- Ga3ScO6 [R-3], R-3 order with 29% unlike pairs: r2SCAN energy relative to the R3 order -1.935 meV/atom
- In₃ScO₆ [R3̄, #148], ordered, space group R3̄, 50% unlike pairs: SCAN (remark: doubtful: it includes the strain energy of another functional's geometry) energy relative to the R3 order 1.249 meV/atom
- GaAl3O6 [R32]: LDA (remark: doubtful: it includes the strain energy of another functional's geometry) energy relative to the R3 order 8.250 meV/atom
- Li₂NbTaO₆ [R3̄, #148], ordered, space group R3̄, 0% unlike pairs: SevenNet-l3i5 (machine-learned potential) energy relative to the R3 order -1.758 meV/atom
- BiInGa₂O₆ [R3̄, #148], ordered, space group R3̄, 100% unlike pairs: LDA (remark: doubtful: it includes the strain energy of another functional's geometry) energy relative to the R3 order 7.917 meV/atom
- Sc₃GaO₆ [R32, #155], ordered, space group R32, 50% unlike pairs: vdW-DF-cx (remark: doubtful: it includes the strain energy of another functional's geometry) energy relative to the R3 order 5.123 meV/atom
- Ga₃AlO₆ [R32, #155], ordered, space group R32, 38% unlike pairs: MACE-MPA-0 (machine-learned potential) energy relative to the R3 order 1.547 meV/atom
- InGa₃O₆ [R32, #155]: PBE+D3(BJ) (remark: doubtful: it includes the strain energy of another functional's geometry) energy relative to the R3 order 27.32 meV/atom